Calculated properties

Compound  Symmetry  Theory  Remark  Formation energy [eV per atom]
monoclinic Cd₂Al₈As₇PS₂  #6  MS0  doubtful: it includes the strain energy of another functional's geometry  -0.67